YAlO₃ (yttrium orthoaluminate) (No. 156), -2% (0001) biaxial strain by HSE06+BSE → refractive index at 589 nm including excitonic effects 2.000; vs lab value: unstrained YAlO3 (perovskite): refractive index 1.94 (emission peak 347 nm)
BaZnO₂ (barium zincate) (No. 152) by DD-r2SCANH → calculated band gap 5.01 eV